r2SCAN+rVV10 predicts that the reaction N-AlEt2* + NH3 → N-AlEt(NH2)* + C2H6 (co-reactant's ligand exchange; following N-H* + AlEt3 → N-AlEt2* + C2H6; the grafted Al is bonded to one N and two NH2 of the surface) on beta-Si$_{3}$N$_{4}$ (0001) surface, 6.0 NH$_{2}$/nm² + 6.0 NH/nm² (periodic surface cell, 1.50 nm²) (remark: not checked against measurements) has an adsorption energy before reaction (negative if bound) of -0.35 eV, a reaction energy with both reactants and products at infinite separation of -1.02 eV, an overall reaction energy at the best site found, separated reactants to separated products of -1.25 eV, an energy of the adsorbed products relative to the separated reactants, before desorption of -1.26 eV and a ΔE$_{des}$ of the gaseous product of 0.24 eV.